| crystal | theory | minimum site-exchange energy of two unlike atoms [eV] |
|---|---|---|
| chalcopyrite MgSnAs2 | r2SCAN+rVV10 | 0.79 |